Formula  Symmetry  System  Theory  Result
GeBi4Te7  P-3m1  +1% biaxial strain in the (0001) plane  vdW-DF-cx  reciprocal of the direction-averaged inverse hole effective mass 0.071 m_0; strain energy Es 1.573 meV/atom; mean in-plane stress σ∥ (positive = tensile) 0.689 GPa
ordered Ta0.5Nb0.5Bi  Imm2  -  GGA-PBE  density 12.35 g/cm3; average nearest-neighbour interatomic distance 2.885 Å; lattice parameter along the a axis 3.808 Å; b-axis lattice constant 3.881 Å; unit cell dimension c 12.58 Å; ⟨d⟩ from the Bi site to its 6 NNs 2.892 Å